DFT results

beta-trisilicon tetranitride in P6₃/m, As_Si defect, charge 0, spin 1/2, about Cs symmetry, nucleus: N with 3 Si at 1.72 to 1.74 Å, 4.52 Å from the atom with the most spin, mean of 2 alike | r²SCAN on HSE06 geometries (remark: this charge is never the stable one) | quadrupole coupling eQVzz/h of ¹⁴N -2.08 MHz | net spin on the atom (in its Voronoi cell) 0.013 electrons
amorphous mixed oxide of indium, gallium and zinc in the atomic proportions 1:1:4, O atom (bonded to 1 Ga and 3 Zn at 1.86 to 2.36 Å), pristine structure from quench run 4 | HSE06 on r²SCAN geometries (remark: such values missed their lab check; a learned potential made the glass) | quadrupole coupling C_Q of ¹⁷O 2.72 MHz
near-interface oxygen vacancy at the Al₂O₃/In₀.₅Ga₀.₅As(001) interface with cation termination, 5.8 Å into the amorphous Al2O3 from interface 1, the upper cation-terminated (001) face of In0.5Ga0.5As against Al2O3, total charge +1, reaction: H in the O vacancy → the vacancy + H on a nearby anion | HISS (remark: one path at one site in one model; the products have a lower arrangement; not checked against measurements) | reverse barrier 0.20 eV | reaction energy (final less initial state) 2.38 eV
bare W(110) surface, reaction [CH3O3S]* + HfCl4 → Cl* + [CH3O3S]HfCl3* at a full inhibitor layer of methanesulfonic acid (bound by MeSO3H → CH3SO3* + ½ H2; 6.1 per nm²), 10 Pa gas pressure, 1.48 nm² cell | transition-state theory on r²SCAN+rVV10 (remark: not checked against measurements; with estimated vibrations) | log10 of the prefactor of the reaction from the adsorbed state in s⁻¹ (250 °C) 13.1 | log10 of the rate constant of the reaction from the adsorbed state in s⁻¹ (250 °C) -12.9
clean TiN (100) facet, reaction HfCl4 → HfCl3* + Cl* at a full inhibitor layer of butylphosphonic acid (bound by BuPO3H2 → PC4H10O3* + ½ H2; 5.6 per nm²), 10 Pa gas pressure, 1.78 nm² cell | transition-state theory on optB88-vdW//r²SCAN+rVV10 (remark: not checked against measurements; from a constrained structure, not a true saddle; its electronic state is in doubt; with estimated vibrations) | log10 of the rate constant of the reaction from the adsorbed state in s⁻¹ (250 °C) -64.0
the aqueous cleavage of the Si-Cl bond of SiCl2(OH)-Cl by water (helped by HF), 3 further explicit waters, etchant at 1 mol/L, associative path | DLPNO-CCSD(T)/CBS//B3LYP-D4 plus ωB97M-V/SMD solvation (remark: this method missed its lab check) | Gibbs energy of the product complex relative to the separated reactants (25 °C) -10.2 kJ/mol
TS of the protolysis Al(C₂H₅)₃(g) + HI(g) → Al(C₂H₅)₂I(g) + C₂H₆(g), singlet reaction channel | ωB97X-D3(BJ) | magnitude of the imaginary frequency 386 cm-1 | total Hirshfeld charge on the first reactant's atoms -0.09 e
Hf(NEtMe)4 adsorbed on bare α-Al2O3(0001), molecular adsorption, coverage 0.73 nm⁻² | r²SCAN+rVV10 | deformation energy of the surface 1.63 eV | deformation energy of the adsorbate 4.64 eV | interaction energy of the deformed adsorbate and surface -12.26 eV | nonlocal dispersion term of the adsorption energy -1.30 eV
Cu (copper) in Fm3̄m, freestanding 2.28-nm-thick (110)-oriented thin film, thickness of 18 atomic planes | r²SCAN (remark: this method missed its lab check on elements' work functions) | work function 4.39 eV
clean Si(001)-2×1, band of the antisymmetric Si-H stretch of SiH3 bonded to Si (2 modes per cell) at the reacting site after the step SiH4(g) → SiH3* + H* (at the two atoms of one dimer (bare Si and bare Si)), 2.4 nm² cell | PBEsol (remark: the product may have lower forms) | harmonic wavenumber (intensity-weighted mean) 2148 cm-1
oxygen–hafnium neutral-atom pair in isolation, vs. Ecm, classical scattering on the repulsive part of V(r), lowest state found | scalar-relativistic CCSD(T) (remark: not checked against measurements) | momentum-transfer cross section (at 100 eV) 2.70 Å² | momentum-transfer cross section (at 300 eV) 1.70 Å² | momentum-transfer cross section (at 1000 eV) 0.899 Å² | momentum-transfer cross section (at 3000 eV) 0.438 Å²
cyclo[C(CHCH)CHCHCHCH](ads) + O(ads) → cyclo[C(CHC)CHCHCHCH](ads) + OH(ads) on Rh(111) | RPBE//rev-vdW-DF2 | activation barrier from the separately adsorbed reactants 1.38 eV
the first transition state in the aqueous cleavage of the Si-C bond of Si(OH)3-CH2SiH3 (a cluster model of SiC or SiCO) by HF, 3 further explicit waters, etchant at 1 mol/L, dissociative path; at this point: H transfer | B3LYP-D4/C-PCM | Si-C distance (bond to the leaving group) 1.942 Å | magnitude of the imaginary frequency 742 cm-1
HfZrO4 in Cmmm, Ti on Hf's site, in the growth that favours it most, with chemical potentials relative to the elements of -7.8 eV for Ti and -9.21 eV for Hf | r²SCAN with HSE06 band edges (remark: the host itself is unstable; the chemical potentials are unsure; not checked against measurements) | formation energy with Fermi level at valence band top (charge 0) 0.27 eV | formation energy with Fermi level at valence band top (charge -1) 4.09 eV | formation energy with Fermi level at valence band top (charge -2) 8.97 eV | formation energy with Fermi level in mid gap 0.27 eV
single Au atom on freestanding 1T-PtSe₂ monolayer with two Se vacancies at nearest sites on opposite faces, relaxed adsorbed position, 46 atoms per periodic cell of the sheet | r²SCAN+rVV10 | highest filled level relative to the vacuum (on the atom's side) -5.07 eV | lowest empty level relative to the vacuum (on the atom's side) -4.55 eV
[Cu(CH₄N₂O)(H₂O)₂]⁺ dissolved in water, distorted T-shaped, singlet, ligand bound by 1 carbonyl O; ligand, in any protonation state: urea | ωB97M-V/SMD//B3LYP-D4 with no outer waters | intrinsic atomic orbital charge on Cu 0.74 e | intrinsic atomic orbital charge on the urea ligand 0.09 e | mean intrinsic atomic orbital charge per water ligand 0.08 e | intrinsic atomic orbital charge on the most positive H 0.442 e
Ca₇Ni₄Sn₁₃ in P4/m, relaxed using the r2SCAN functional | HSE06 | mean Fermi velocity 4.84 ×10⁵ m/s
quartz (silicon(IV) oxide) in P3₂21, V_Si defect, net spin moment: 0 μB for charge 0, 1 μB for charge -1, metastable defect configuration for charge 0 | HISS (remark: may be a broken-symmetry spin state; one charge is never the lowest (negative U); other motions may carry the capture; one vibration describes it poorly; the carrier changes its orbital on the way; such barriers missed their lab check, and real ones can be far lower) | Marcus capture barrier (electron capture at charge 0) 1.12 eV
single adatom of W on the Ru(0001) substrate capped with one pseudomorphic Ir layer | PBEsol (remark: not checked against measurements; the added element's arrangement is assumed) | hopping diffusion barrier in the easiest direction 0.697 eV
gaseous SiHClI2, name: chlorodiiodosilane | ωB97X-D3(BJ) | Hirshfeld charge on the Si atom 0.24 e | Hirshfeld charge on the H atom -0.05 e | Hirshfeld charge on the Cl atom -0.10 e | Hirshfeld charge on each I atom -0.05 e
HfO₂, polar orthorhombic phase (Pca21), (111) thin film under 0% epitaxial strain, equal biaxial, single-domain, Cartesian 1 along the longest lattice vector, 3 along +P with fluorite as the zero of polarization | r²SCAN (remark: not checked against measurements) | elastic constant C11 392 GPa | elastic constant C22 419 GPa | elastic constant C33 411 GPa | elastic constant C23 134 GPa | elastic constant C13 112 GPa | elastic constant C12 149 GPa
interstitial H in amorphous In-Ga-Zn oxide (In:Ga:Zn = 1:3:6), 154-atom sample no. 6, Fermi level at the conduction band minimum, against ½H2 | HISS (remark: a learned potential made the glass; not checked against measurements) | formation energy at the most stable site (charge +1) -0.42 eV | formation energy at the most stable site (charge -1, counting only the hydride at -1) 0.11 eV | formation energy at the most stable site (charge -1, as a hydroxyl beside two trapped electrons) -0.41 eV
isolated ZnO(101̄0) slab of 6 cation planes built from the P6_3mc wurtzite phase, in-plane cell optimized, areas taken as A0 (as cut), no surface passivation | r²SCAN+rVV10 (remark: not checked against measurements; the k-mesh can miss a band edge) | electron affinity (from the bulk band edge, mean of both faces) 5.05 eV
Mo (molybdenum) in Im3̄m, strained along the (111) plane normal, no lateral cell relaxation | r²SCAN | volume change (at 1.2% tensile strain) 1.2 % | volume change (at 3% tensile strain) 3.0 % | volume change (at 6% tensile strain) 6.0 % | volume change (at 9% tensile strain) 9.0 % | volume change (at 12% tensile strain) 12.0 %
amorphous mixed oxide of indium, gallium and zinc in the atomic proportions 2:2:1, O atom (bonded to 1 In, 1 Ga and 1 Zn at 1.89 to 2.12 Å) (the lower in coupling of 2 such), pristine structure from quench run 6 | LAK on r²SCAN geometries (remark: such values missed their lab check; a learned potential made the glass) | quadrupole coupling C_Q of ¹⁷O 5.19 MHz
wurtzite-type ZnO with beryllium substituted on 8.33% of the cation sites, 0 GPa, Zn₄₄Be₄O₄₈ quasirandom supercell, single configuration | PBEsol (remark: the same calculation in r2SCAN+rVV10 missed its lab check) | optical permittivity perpendicular to c 4.83 | optical permittivity along c 4.92
sinoite (disilicon dinitride oxide), Cu_Si defect, charge -2, spin 1/2, about C1 symmetry, nucleus: N with 2 Si at 1.64 Å and 1 Cu at 2.02 Å, 2.02 Å from the atom with the most spin | r²SCAN on HSE06 geometries | quadrupole coupling eQVzz/h of ¹⁴N -1.26 MHz | net spin on the atom (in its Voronoi cell) 0.029 electrons
InGaZnO₄ with an amorphous structure, O atom (bonded to 2 In, 1 Ga and 1 Zn; 3.11 Å from the defect) at an O vacancy holding one H (charge +1; as H on metal; the missing O was bonded to 1 In and 3 Ga; nearest metals Ga at 2.0 Å, Ga at 2.3 Å, Ga at 2.4 Å, In at 2.5 Å and Ga at 3.7 Å) | HSE06 on r²SCAN geometries (remark: such values missed their lab check; a learned potential made the glass) | quadrupole coupling C_Q of ¹⁷O 2.93 MHz
dissociative electron ionisation of an isolated MgCl(NH₂) molecule giving neutral Mg(NH₂), Cl⁺ and 2 outgoing electrons | PBE0-D3(BJ)//ωB97X-D3(BJ) (remark: not checked against measurements) | thermochemical threshold energy at 0 K 17.69 eV
In-Zn-O in the amorphous phase (In:Zn at. ratio 1:2), O atom (bonded to 1 In and 3 Zn; 3.18 Å from the defect) at an O vacancy holding one H (charge +1; as H on metal; the missing O was bonded to 1 In and 3 Zn; nearest metals Zn at 1.6 Å, Zn at 2.3 Å, In at 2.3 Å, Zn at 2.9 Å and Zn at 3.6 Å) | HSE06 on r²SCAN geometries (remark: such values missed their lab check; a learned potential made the glass; includes a lasting rearrangement of the glass) | quadrupole coupling C_Q of ¹⁷O 2.18 MHz
gaseous BF3(PMe3), name: trifluoro(trimethylphosphine)boron | ωB97M-V//ωB97X-D3(BJ) | P 3p share of the orbital emptied by vertical ionization 38 % | F 2p share of the orbital emptied by vertical ionization 30 % | C 2p share of the orbital emptied by vertical ionization 10 % | H 1s share of the orbital emptied by vertical ionization 7 % | P 3s share of the orbital emptied by vertical ionization 5 % | root-mean-square radius of the orbital emptied by vertical ionization 1.9 Å
[WO(OH)₂(H₂O)₃]⁺ dissolved in water, distorted Oh, 2S+1 = 2 | ωB97M-V/SMD//B3LYP-D4 with no outer waters | intrinsic atomic orbital charge on W 1.92 e | mean intrinsic atomic orbital charge per water ligand 0.20 e | mean intrinsic atomic orbital charge per hydroxide ligand -0.43 e | intrinsic atomic orbital charge on the oxo ligand -0.66 e | intrinsic atomic orbital charge on the most positive H 0.454 e | spin population on W 0.97